Simulation summary

crystal, symmetry, case, functional, remark, result, expt.
NaFeAs2O6, R3, -, r2SCAN, not the ground state, hole eff. mass (directional harmonic avg.) 4.240 m₀; largest local magnetic moment (spin contribution) 4.079 μB, -
orthorhombic Cu2BaSe2, -, -1.5% (001) biaxial strain, PBEsol, -, hole eff. mass (directional harmonic avg.) 0.297 m₀; optical transition energy (median) 3.649 eV; strain energy E_s 3.920 meV per atom; mean in-plane stress σ_∥ (positive = tensile) -1.998 GPa, -
Zr4Fe2Pt2SbAs3, C2, -1.5% biaxial strain in the (100) plane, PBEsol, -, hole eff. mass (directional harmonic avg.) 1.309 m₀; strain energy E_s 6.910 meV per atom; mean in-plane stress σ_∥ (positive = tensile) -4.061 GPa, -
C2I4O2Pt2, "C2/c, No. 15", -0.8% (010) biaxial strain, rVV10, doubtful, hole eff. mass (directional harmonic avg.) 1.952 m₀, -
Mg3SnSi2O8, C2/m, -1% biaxial strain in the (100) plane, PBEsol, -, hole eff. mass (directional harmonic avg.) 2.345 m₀; strain energy E_s 1.502 meV per atom; mean in-plane stress σ_∥ (positive = tensile) -1.853 GPa, -
Ba2SrZr2TiO9, P-3m1, on the lattice of Ba2SrZr2PbO9, r2SCAN, doubtful, hole eff. mass (directional harmonic avg.) 1.324 m₀, -
C7H4Br2S, "P21/m, No. 11", -, rVV10, doubtful, hole eff. mass (directional harmonic avg.) 3.191 m₀, -
Sn2MgSe3, "C2/m, No. 12", C2/m ordered phase, vdW-DF-cx, doubtful, hole eff. mass (directional harmonic avg.) 0.236 m₀, -
PbCaLi2Cl6, "R3, No. 146", -1.5% uniaxial deformation along [0001], r²SCAN-L, doubtful, hole eff. mass (directional harmonic avg.) 2.852 m₀, -
RuCaO4, "I41/amd, No. 141", -3% (001) biaxial strain, PBEsol, -, hole eff. mass (directional harmonic avg.) 2.665 m₀; largest local magnetic moment (spin contribution) 0.972 μB; strain energy E_s 13.11 meV per atom; mean in-plane stress σ_∥ (positive = tensile) -4.780 GPa, -
GaBa2O3Br, "P4/nmm, No. 129", -, optB88-vdW, -, hole eff. mass (directional harmonic avg.) 1.748 m₀, -
Pt2SnHfS8, "P2/m, No. 10", -, r²SCAN+rVV10, doubtful, hole eff. mass (directional harmonic avg.) 0.912 m₀, -
In2SeS, "P21/m, No. 11", -, LDA, -, hole eff. mass (directional harmonic avg.) 0.150 m₀, -
AgRb4H5, "R-3m, No. 166", -, PBEsol, -, hole eff. mass (directional harmonic avg.) 0.904 m₀, -
Au2TlRbI4, "I222, No. 23", -, r2SCAN, -, hole eff. mass (directional harmonic avg.) 1.859 m₀, -
Mo2O2ICl7, "P1, No. 1", external pressure of 0.5 GPa, HLE17, doubtful, hole eff. mass (directional harmonic avg.) 3.136 m₀, -
TiAlLaO5, "C2/c, No. 15", +1.5% (001) biaxial strain, r2SCAN, doubtful, hole eff. mass (directional harmonic avg.) 3.976 m₀, -
Ga2Sc2YN5, "R3m, No. 160", -, PBEsol, -, hole eff. mass (directional harmonic avg.) 0.656 m₀, -
Ga2Al2S5Se, "C2, No. 5", -, r2SCAN, -, hole eff. mass (directional harmonic avg.) 0.649 m₀, -
AuIn3O6, "P-1, No. 2", external pressure of 2 GPa, SCAN+rVV10, -, hole eff. mass (directional harmonic avg.) 1.184 m₀, -
wurtzite CdSe, -, "+2.4% [1-100] uniaxial strain, lateral dimensions fixed", mBJ, -, hole eff. mass (directional harmonic avg.) 0.446 m₀, unstrained CdSe (P63mc): hole mass = 0.6 m_e (density-of-states)
CsAgZnSe2, Cmme, on the lattice of CsAuZnSe2, PBEsol, -, hole eff. mass (directional harmonic avg.) 0.656 m₀, -
LuSb2O4Cl, P4/mmm, -, PBEsol, -, hole eff. mass (directional harmonic avg.) 0.755 m₀; G_H 48.86 GPa; Young's modulus (Voigt–Reuss–Hill average) 123.7 GPa; elastic constant C11 197.9 GPa; elastic constant C12 113.7 GPa, -
Pt3SnS8, "C2/m, No. 12", -2.4% (100) biaxial strain, rev-vdW-DF2, doubtful, hole eff. mass (directional harmonic avg.) 0.800 m₀, -
orthorhombic ZnCu2GeS4, -, -1.6% uniaxial deformation along [010], r2SCAN, -, hole eff. mass (directional harmonic avg.) 0.516 m₀; strain energy E_s 1.541 meV per atom; uniaxial normal stress (compression negative) -1.598 GPa, -
Zn5MgSe2Te4, "P3m1, No. 156", -, GLLB-SC, -, hole eff. mass (directional harmonic avg.) 0.322 m₀, -
PbHfSr2O6, "R3, No. 146", -, LDA, doubtful, hole eff. mass (directional harmonic avg.) 1.165 m₀, -
C18H4I4N4S4, "P-1, No. 2", external pressure of 4 GPa, rVV10, -, hole eff. mass (directional harmonic avg.) 1.612 m₀, -
Ga2AgS3I, "Cm, No. 8", -, LDA, -, hole eff. mass (directional harmonic avg.) 0.900 m₀, -
YGeNO2, "I212121, No. 24", -, r2SCAN, doubtful, hole eff. mass (directional harmonic avg.) 1.502 m₀, -
tetragonal WBaO4, -, -, r2SCAN, doubtful, hole eff. mass (directional harmonic avg.) 3.060 m₀, -
HCl, Pnma, at 1.5 GPa, LDA, -, hole eff. mass (directional harmonic avg.) 1.029 m₀, -